DFT results

## Mo₅B₆ (Cmmm)
DFT (r2SCAN) results
depth of absorption at 30.4 nm by TDDFT: 8.4 nm
depth of absorption at 58.4 nm by TDDFT: 5.9 nm
reflectance at 30.4 nm by TDDFT: 2.29 %
reflectance at 58.4 nm by TDDFT: 41.3 %